When RhNiAs [P4/nmm] (at the r2SCAN equilibrium geometry) is calculated with r2SCAN + SOC, the a-axis ρ₀λ figure of merit in the constant-mean-free-path approximation is 26.6 ×10⁻¹⁶ Ω m², the ρ₀λ product along c (constant mean free path approximation) is 37.7 ×10⁻¹⁶ Ω m² and the resistivity-mean free path product ρλ in the constant-λ approximation (from the orientationally averaged conductivity) is 29.5 ×10⁻¹⁶ Ω m².